At the r2SCAN level, Mo at the Σ5 (001) twist grain boundary in fcc Rh (one solute atom per 0.72 nm²) (remark: not checked against measurements) shows a free-surface segregation energy, ΔE_seg^FS, relative to substitutional solute in bulk Rh, for the lowest-energy site on either fracture surface (negative = segregation favored) of -0.37 eV.